{"compound": "ruthenium silicide Ru2Si", "system": "(010) surface slab, about 8 Å thick, with palladium in place of the outermost ruthenium", "method": "DFT-PBEsol", "workfunction [eV]": 4.77}
{"compound": "TaNb2Ge6", "space_group": "C222", "system": "(001) surface, 13.5 Å film", "method": "DFT-HSE06", "workfunction [eV]": 4.33}
{"compound": "monoclinic Au-Zn-Al compound Au5Zn2Al2", "space_group": "C2/m, monoclinic", "system": "(001) face, 20.7 Å thick", "method": "r2SCAN+SOC", "workfunction [eV]": 4.52}
{"compound": "tetragonal Ca-La compound CaLa5", "space_group": "P4/mmm, tetragonal", "system": "(110) face, 5.1 Å thick", "method": "DFT-PBEsol", "workfunction [eV]": 2.95}
{"compound": "La4Au2Ag3", "space_group": "P-3m1", "system": "(10-10) surface, 8.8 Å film", "method": "DFT-PBEsol", "workfunction [eV]": 3.15}
{"compound": "TaSeTe", "space_group": "P3m1", "system": "sheet, 2 layers", "method": "r2SCAN+D3(BJ)", "remark": "doubtful", "workfunction [eV]": 4.81}
{"compound": "Mg5Rh4Pd", "space_group": "P4/mmm", "system": "(110) surface, 4.4 Å film", "method": "DFT-PBEsol", "workfunction [eV]": 3.72}
{"compound": "tetragonal strontium gold phosphide SrAuP", "space_group": "I41md, tetragonal", "system": "(100) face, 10.7 Å thick", "method": "rev-vdW-DF2", "workfunction [eV]": 3.55}
{"compound": "trigonal zirconium titanium platinum silicide ZrTi2Pt3Si3", "space_group": "P3m1, trigonal", "system": "(11-20) face, 6.3 Å thick", "method": "WC", "workfunction [eV]": 3.80}
{"compound": "monoclinic Ir-Co compound IrCo2", "space_group": "C2/m, monoclinic", "system": "(001) face, 11.6 Å thick", "method": "GAM", "remark": "doubtful", "workfunction [eV]": 4.89}
{"compound": "tetragonal CeOBiS2", "space_group": "P4/nmm, tetragonal", "system": "(100) face, 8.1 Å thick", "method": "vdW-DF2", "workfunction [eV]": 4.22}
{"compound": "Pt2Cu", "space_group": "Pnma", "system": "(001) surface, 8.1 Å film", "method": "DFT-PBEsol", "workfunction [eV]": 5.20}